Task: estimate the r²SCAN+SOC result for a vanadium substitutional on titanium in Mo<sub>5</sub>Nb<sub>2</sub>Ti [I4/mmm, No. 139] (1 of 4 replaced) (remark: doubtful: it includes the strain energy of another functional's geometry).
Answer: substitution energy 0.02 eV

Q: What does hybrid DFT (HSE06) give for CdZn<sub>2</sub>Pd<sub>3</sub>Y<sub>3</sub> [Amm2, No. 38] (remark: doubtful: it includes the strain energy of another functional's geometry)?
A: The formation energy is -0.84 eV/atom.

Q: What does DFT (r2SCAN) give for a (001)-oriented surface of MoTi<sub>2</sub> [I4/mmm, No. 139] (18.9-Å-thick slab)?
A: The mean distance to the nearest neighbour is 2.682 Å, the distance between the film's outermost nuclei is 17.06 Å and the shortest distance between two atoms is 2.651 Å.

Task: estimate the hybrid DFT (HSE06) result for a neutral lanthanum-on-barium antisite defect in LaBaF<sub>5</sub> [C2/c, No. 15] (calculated in a cell of 28 atoms).
Answer: mean outward shift of the defect site's first shell of neighbours -0.093 Å and largest shift of a host atom 0.337 Å

Q: What does r²SCAN+SOC give for a (010)-oriented surface of In<sub>3</sub>Ir<sub>2</sub>TiZr<sub>2</sub> [Amm2, No. 38] (19.3-Å-thick slab)?
A: The work function is 3.86 eV.

Task: estimate the PET-OMAD-S+D3(BJ) (machine-learned potential) result for an isolated sheet of Zr<sub>2</sub>Hf<sub>2</sub>S<sub>7</sub>Se [Cm, No. 8] (2-layer).
Answer: cleavage energy 0.71 J/m2

Q: What does DFT (r2SCAN) give for a bromine substitutional on selenium (next to 2 Mo and 1 Sn) in a sheet of MoSnSe<sub>4</sub> (1 of 24 replaced)?
A: The substitution energy is -0.65 eV.

Q: What does r²SCAN+D3(BJ) give for Sn<sub>2</sub>ZrHf<sub>2</sub>Se<sub>10</sub> [P-3m1, No. 164]?
A: The lattice constant a is 3.788 Å and the lattice constant c is 31.08 Å.

Q: What does hybrid DFT (HSE06) give for a (010)-oriented surface of BaPt<sub>2</sub>GeBi [P2<sub>1</sub>/m, No. 11] (7.0-Å-thick slab)?
A: The work function is 3.51 eV.

Task: estimate the HSE06@PBE result for a (010)-oriented surface of ordered Ga<sub>0.8</sub>Al<sub>0.2</sub>As [Cm, No. 8] (8.1-Å-thick slab).
Answer: ionization potential 5.45 eV

Q: What does DFT (r2SCAN) give for NaKTeBr<sub>6</sub> [P312, No. 149] (remark: doubtful)?
A: The hole mass (harmonic mean over directions) is 3.841 m_e.

Task: estimate the r²SCAN+D3(BJ)-ATM result for a (110)-oriented surface of Ti<sub>6</sub>N<sub>5</sub> [C2/m, No. 12] (4.3-Å-thick slab).
Answer: work function 3.35 eV

Task: estimate the DFT (r2SCAN) result for Cs2PbBrI3 [Immm].
Answer: volume 51.7 Å³/atom

Q: What does DFT (PBEsol) give for an iron substitutional on aluminum (next to 2 As and 2 P) in Al<sub>2</sub>In<sub>6</sub>P<sub>5</sub>As<sub>3</sub> [P1, No. 1] (1 of 4 replaced)?
A: The substitution energy is 2.22 eV.

Q: What does DFT (PBEsol) give for Al<sub>5</sub>GaCo<sub>6</sub> [Cmmm, No. 65]?
A: The lowest optical phonon at the zone centre (negative if imaginary) is 148.2 cm⁻¹.

Task: estimate the DFT (PBEsol) result for Nb<sub>4</sub>Si<sub>4</sub>Bi<sub>3</sub>Sb [I4mm, No. 107].
Answer: formation energy -0.34 eV/atom